DFT results

TaPbS2 (P63/mmc), (11-20) surface, 8.4 Å film by r²SCAN+SOC => work function φ 4.09 eV
α-silicon nitride by r²SCAN+D3(BJ) (remark: doubtful: it includes the strain energy of another functional's geometry) => formation energy per atom -1.38 eV/atom [measured: formation enthalpy -850.9 kJ/mol (α)]
sodium trisulfide (Na2S3) (Cmc2_1) by vdW-DF-cx => formation energy per atom -0.80 eV/atom [measured: Na2S3 (phase not stated): formation enthalpy -103.4 kcal/mol (298 K)]
(0 0 1) C2Hf3N surface (I4/mmm), film thickness 20.6 Å by GGA-PBEsol => average nearest-neighbour interatomic distance 2.239 Å, film thickness measured between the outermost atomic centers 18.23 Å, minimum interatomic distance 2.142 Å
(1 1 0) Ge2N2O surface (Cmc2_1), film thickness 4.9 Å by GLLB-SC => computed electronic band gap 4.05 eV
nickel subsulfide (Ni3S2), (10-11) thin film, thickness ≈ 8 Å, V substituted for the outermost Ni by r²SCAN => electronic DOS in a window of about ±0.2 eV centered on the Fermi energy 0.578 states/eV per atom, spin polarization ratio near the Fermi energy 25.61 %, largest single-site spin moment (m_max) 2.164 μB
orthorhombic palladium monosilicide by LDA (remark: doubtful: it includes the strain energy of another functional's geometry) => formation energy per atom -0.63 eV/atom [measured: formation enthalpy -57.7 kJ/mol (298 K)]
CdHgS2 (P-4m2) by GGA-PBEsol => G_Hill 16.56 GPa, aggregate Young's modulus Y (VRH) 45.58 GPa, enthalpy of mixing ΔH_mix from the F-43m end members HgS and CdS 3.683 meV per atom, VRH Poisson's ratio 0.376, longitudinal acoustic velocity (polycrystalline average) 3.658 km s⁻¹, speed of sound (shear waves, polycrystal) 1.631 km s⁻¹
AlIn3N6Sc2 (Pm) by r²SCAN => a 5.520 Å, cell parameter along the b axis 3.208 Å, unit-cell edge length c 7.846 Å
Sb2SeS2 (Pnma) by MACE-MPA-0+D3(BJ) (machine-learned potential) => bulk modulus K 30 GPa
NbVC (P3m1), neutral Nb vacancy, 27-atom cell, from the pure elements by PET-MAD-S 1.6 (machine-learned potential) => formation energy 4.04 eV
CsKBr2 (P-3m1), (11-20) surface, 7.1 Å film by GGA-PBEsol => average nearest-neighbour interatomic distance 3.223 Å, film thickness measured between the outermost atomic centers 4.874 Å, minimum interatomic distance 3.122 Å